Simulation summary

Q: What does r2SCAN+rVV10 shifted to the HSE06 gap give for KSnBr2F in P21/m?
A: The long-wavelength refractive index is 2.03, the optical dielectric constant is 4.14, the 589 nm refractive index is 2.13, the double refraction at long wavelengths is 0.310, the Δn at 589 nm is 0.377 and the constringence is 15.

Q: What does DFT (r2SCAN) give for La2RuPt3Si4 in P-4m2?
A: The per-atom electron population of the occupied La(5d) states is 2.2, the DOS-weighted average of E − E_F over occupied La 5d states is -3.05 eV, the per-atom electron population of the occupied La(4f) states is 0.2, the DOS-weighted average of E − E_F over occupied La 4f states is -2.32 eV, the per-atom electron population of the occupied Ru(4d) states is 7.5 and the DOS-weighted average of E − E_F over occupied Ru 4d states is -2.57 eV.

Q: What does hybrid DFT (HSE06) give for Sr4RhBr5 in C2/m?
A: The theoretical lowest direct bandgap is 1.36 eV and the bandgap calculated with spin–orbit coupling (SOC) is 1.33 eV.

Task: estimate the r2SCAN+rVV10 result for Sr4BiI5 in C2/m.
Answer: valence-band separation E_v1 − E_v2 0.44 eV

Task: estimate the DFT (r2SCAN) result for CoPd2S4 in Imma.
Answer: mean Co Bader volume 9.2 Å^3, mean Pd Bader volume 16.9 Å^3 and mean S Bader volume 18.6 Å^3

Q: What does DFT (r2SCAN) give for Mg3ZnIn in C2/m?
A: The bare Drude plasma energy is 7.35 eV, the smallest principal value of unscreened ħω_p is 6.97 eV, the lowest plasmon excitation energy is 11.43 eV, the plasmonic FOM (−Re ε/Im ε) at 633 nm is 1.8, the solar absorptance α_s (opaque) is 14 % and the daylight transmission at 10 nm thickness is 15 %.

Q: What does r2SCAN+rVV10 give for rock-salt lead polonide?
A: The 11 component of the elastic stiffness tensor in Voigt notation is 117 GPa, the 12 component of the elastic stiffness tensor in Voigt notation is 4.5 GPa and the 44 component of the elastic stiffness tensor in Voigt notation is 13.6 GPa.

Q: What does r2SCAN+rVV10 give for AgCu2I4 in P-42m?
A: The N(E_F) with SOC is 0.64 per eV per atom.

Q: What does r2SCAN+U give for quadruple perovskite CaCu3Mn4O12 in Im-3?
A: The E_f is -1.7 eV atom⁻¹.

Task: estimate the DFT (r2SCAN) result for La2CrVS6 in P21/c.
Answer: average chromium spin moment with its induced spin polarisation included 3 Bohr magnetons and average vanadium spin moment with its induced spin polarisation included 2 Bohr magnetons

Q: What does DFT (r2SCAN) give for Cu5AuZn7 in Imm2?
A: The mean Cu Bader volume is 12.5 Å^3, the mean Au Bader volume is 21.3 Å^3 and the mean Zn Bader volume is 13.2 Å^3.

Q: What does DFT (r2SCAN) give for V5Ga2C3 in R-3m?
A: The electric field gradient V_zz at Ga is -12.7 ×10²¹ V/m², the η_Q(Ga) is 0.00, the Ga quadrupolar coupling magnitude is 52.4 MHz and the frequency of the uppermost Ga NQR line is 26.2 MHz.

Task: estimate the DFT (r2SCAN) result for Ti4PTe5 in C2/m.
Answer: ε″ (interband, 3 eV) 13 and ε″ (interband, 5 eV) 7.3

Task: estimate the hybrid DFT (HSE06) result for Pd2Au3In3 in P-62m.
Answer: theoretical energy gap 0.0 eV

Task: estimate the r2SCAN+rVV10 result for C7H6N6O6 in P-1.
Answer: 11 component of the elastic stiffness tensor in Voigt notation 36.1 GPa, 12 component of the elastic stiffness tensor in Voigt notation 15.3 GPa, 13 component of the elastic stiffness tensor in Voigt notation 19.9 GPa, 22 component of the elastic stiffness tensor in Voigt notation 25.9 GPa, 23 component of the elastic stiffness tensor in Voigt notation 15.4 GPa and 33 component of the elastic stiffness tensor in Voigt notation 41.2 GPa

Task: estimate the hybrid DFT (HSE06) result for C15H17F2NO in P-1.
Answer: theoretical energy gap 4.6 eV

Task: estimate the DFT (r2SCAN) result for V7Si in I4/mmm.
Answer: bare Drude plasma energy 3.83 eV, smallest principal value of unscreened ħω_p 3.38 eV, lowest plasmon excitation energy 20.56 eV, solar absorptance α_s (opaque) 39 %, daylight transmission at 10 nm thickness 23 % and spectral width of the indefinite-permittivity range 0.00 eV

Task: estimate the DFT (r2SCAN) result for CaAu5Ga2 in Immm.
Answer: ρ × λ (worst axis) 15.8 ×10⁻¹⁶ Ω m²

Q: What does r2SCAN+rVV10 give for C16H17AlBrNS in P-1?
A: The per-atom electron population of the occupied N(2p) states is 3.6, the DOS-weighted average of E − E_VBM over occupied N 2p states is -5.11 eV, the per-atom electron population of the occupied H(1s) states is 0.8, the DOS-weighted average of E − E_VBM over occupied H 1s states is -5.69 eV, the per-atom electron population of the occupied Al(3p) states is 1.2 and the DOS-weighted average of E − E_VBM over occupied Al 3p states is -3.13 eV.

Task: estimate the DFT (r2SCAN) result for ZnMn3N2 in P63/mmc.
Answer: closest Mn–N contact distance 2.03 Å and closest Zn–Mn contact distance 2.72 Å

Q: What does r2SCAN+U give for Ba2NpRuO6 in Fm-3m?
A: The theoretical energy gap for the semiconducting spin direction is 2.61 eV.

Task: estimate the DFT (r2SCAN) result for MgPd6Au8 in R-3.
Answer: DOS at the Fermi level 0.28 per eV per atom

Q: What does r2SCAN shifted to the HSE06 gap+SOC give for Ag6AtCl5 in C2/m?
A: The principal refractive index at 589 nm (axis close to the bc-plane normal) is 2.33, the n_b(589 nm) is 2.34 and the RI at 589 nm (4° from the c axis) is 2.37.

Q: What does hybrid DFT (HSE06) give for NpZn3P3 in P63/mmc?
A: The theoretical band gap in one spin channel is 1.11 eV.